First-principles data

magnesium metavanadate (C2/m), +0.8% uniaxial deformation along [100] by DFT-PBEsol (remark: doubtful) => electron effective mass 2.72 mₑ
ZrHfMgBaO6 (I-4) by DFT (r2SCAN) => electron effective mass 1.13 mₑ
Hf2SiN4 (Cc) by MS2 => electron effective mass 1.28 mₑ
h-boron nitride, +0.75% uniaxial deformation along [1-100] by GFN1-xTB (tight binding) => electron effective mass 0.71 mₑ
Pb3Mg3S4Se2 (Cm) by WC => electron effective mass 0.30 mₑ
B2CS (R3m), under 4.5 GPa by PW91 => electron effective mass 0.36 mₑ
CsNbWO6 (Imma) by DFT (LDA) => electron effective mass 0.73 mₑ
Ge2CO2 (I-4m2) by DFT (LDA) => electron effective mass 0.26 mₑ
Zn3Mg2O5 (R3m), under 4.5 GPa by DFT-PBEsol => electron effective mass 0.23 mₑ
SnGeN2 (Ima2), +0.5% biaxial strain in the (001) plane by PW91 => electron effective mass 0.27 mₑ
YAgSTe (R3m) by SCAN => electron effective mass 0.98 mₑ
WMoO4 (P-6m2) by rev-vdW-DF2 => electron effective mass 0.65 mₑ